Calculated properties

Compound, Case, Theory, Remark, Result
bare Ru(0001), "C atom (bonded to 2 H, O and C; one of 3 alike) of intact adsorbed (3-aminopropyl)triethoxysilane, coverage 0.63 per nm²", r²SCAN+rVV10, -, smallest bonded C–H distance 1.09 angstrom; C-H bond length (max) 1.10 angstrom; bond length d(C-O) 1.45 angstrom; carbon–carbon bond length 1.50 angstrom; z coordinate relative to the highest non-hydrogen atom of the slab without adsorbate 3.0 angstrom
"(0001) face of wurtzite-structure ZnO after hydroxylation, carrying 5.6 OH bridges per nm²", "C atom (in C8H24N4Ta; bonded to 3 H and N; one of 8 alike) of the adsorbed product of the step O-H* + Ta(NMe2)5 → O-Ta(NMe2)4* + HNMe2, adsorption density 0.92 nm⁻²", r²SCAN+rVV10, the slab has an unscreened polarization field; the product may have lower forms, smallest bonded C–H distance 1.09 angstrom; C-H bond length (max) 1.11 angstrom; bond length d(C-N) 1.44 angstrom; z coordinate relative to the highest non-hydrogen atom of the slab without adsorbate 2.3 angstrom
hydroxylated α-Al2O3(0001) slab carrying 15.3 bridging OH groups per square nanometer of surface, "C atom (in C8H17Cu2N2; bonded to 3 H and C; C-C 1.53 Å; one of 4 alike) of the adsorbed product of the step O-H* + [Cu(iPr-amd)]2 → O-Cu2(iPr-amd)* + HiPr-amd (iPr-amd = N,N'-diisopropylacetamidinato), adsorption density 0.73 nm⁻²", r²SCAN+rVV10, the product may have lower forms, smallest bonded C–H distance 1.09 angstrom; C-H bond length (max) 1.10 angstrom; z coordinate relative to the highest non-hydrogen atom of the slab without adsorbate 3.8 angstrom
"monoclinic HfO2(001) after fluorination, with 7.6 F atoms/nm² in bridge sites", "C atom (bonded to 3 H and Si, and to Hf of the surface) of intact adsorbed SiMe3(NHSiMe3), adsorption density 0.95 nm⁻²", r²SCAN+rVV10, "one of several forms of this termination; the surface is metastable, as it has a lower form", smallest bonded C–H distance 1.09 angstrom; C-H bond length (max) 1.10 angstrom; bond length d(C-Si) 1.89 angstrom; bond length between adsorbate C and surface Hf 2.85 angstrom; z coordinate relative to the highest non-hydrogen atom of the slab without adsorbate 1.5 angstrom